rhombohedral NaPmSe2 (space group R-3m, #166)
functional: r2SCAN+rVV10 shifted to the HSE06 gap
index of refraction at 589 nm for light polarized perpendicular to the c-axis: 2.62
index of refraction for c-polarized light (589 nm): 2.44

monoclinic Na2TlReCl8 (space group P2/m, #10)
functional: r2SCAN+rVV10 shifted to the HSE06 gap
n (E ∥ b, λ = 589 nm): 1.70
n(589 nm) at 42° from c: 0.31
refractive index at 589 nm for light polarized at 40° to a: 1.98

trigonal Rb3Li2PbCl9 (space group P-3m1, #164)
functional: r2SCAN+rVV10 shifted to the HSE06 gap
index of refraction at 589 nm for light polarized perpendicular to the c-axis: 1.91
index of refraction for c-polarized light (589 nm): 2.21

orthorhombic Rb2MoBr5Cl (space group Fmm2, #42)
functional: r2SCAN+U+rVV10 shifted to the HSE06 gap
index of refraction along a at a wavelength of 589 nm: 2.13
n (E ∥ b, λ = 589 nm): 2.02
index of refraction for c-polarized light (589 nm): 2.18

orthorhombic Bi2S2BrCl (space group Pmm2, #25)
functional: r2SCAN+rVV10 shifted to the HSE06 gap
index of refraction along a at a wavelength of 589 nm: 3.05
n (E ∥ b, λ = 589 nm): 4.54
index of refraction for c-polarized light (589 nm): 2.85

monoclinic YSe2 (space group P21/c, #14)
functional: r2SCAN shifted to the HSE06 gap
n (λ = 589 nm, E nearly ⊥ ab): 4.49
refractive index at 589 nm for light polarized at 3° to a: 3.19
n (E ∥ b, λ = 589 nm): 4.52

Tl3USb3S8 (space group R-3m)
functional: r2SCAN+rVV10 shifted to the HSE06 gap
index of refraction at 589 nm for light polarized perpendicular to the c-axis: 4.16
index of refraction for c-polarized light (589 nm): 4.10

triclinic C14H23NOSi (space group P-1, #2)
functional: r2SCAN+rVV10 shifted to the HSE06 gap
real part of the refractive index at 589 nm with the electric field 36° off the b axis: 1.60
refractive index at 589 nm for light polarized at 38° to a: 1.60
n(589 nm) at 22° from c: 1.66

rhombohedral NaH6TeO6F (space group R3, #146)
functional: r2SCAN+rVV10 shifted to the HSE06 gap
index of refraction at 589 nm for light polarized perpendicular to the c-axis: 1.61
index of refraction for c-polarized light (589 nm): 1.60

monoclinic Tl2HBr3 (space group C2/c, #15)
functional: r2SCAN+rVV10 shifted to the HSE06 gap
n (E ∥ b, λ = 589 nm): 2.20
refractive index at 589 nm for light polarized at 14° to a: 2.21
n(589 nm) at 40° from c: 2.42

orthorhombic MgScMoO4 (space group Imma, #74)
functional: r2SCAN+U shifted to the HSE06 gap
index of refraction along a at a wavelength of 589 nm: 2.12
n (E ∥ b, λ = 589 nm): 2.21
index of refraction for c-polarized light (589 nm): 2.15

orthorhombic MnIn2TeO8 (space group Cmmm, #65)
functional: r2SCAN+U shifted to the HSE06 gap
index of refraction along a at a wavelength of 589 nm: 2.30
n (E ∥ b, λ = 589 nm): 2.10
index of refraction for c-polarized light (589 nm): 2.42